Simulation summary

Q: What does transition-state theory on rev-vdW-DF2//r2SCAN+rVV10 give for tetrakis(dimethylamido)hafnium adsorbed on a full inhibitor layer of butyltrihydroxysilane (bound by Si(nBu)(OH)3 + OH* → SiC4H11O3* + H2O; 4.2 per nm²) on amorphous HfO2 with 6.7 OH per nm² (1.19 nm² cell, gas at 10 Pa) (remark: not checked against measurements; one patch of a glass that a learned potential made; the reference layer relaxed to a lower form; with estimated vibrations)?
A: The log10 of the equilibrium fractional coverage of the molecular (non-dissociated) precursor state at 250 °C, ignoring its reactions is -9.7.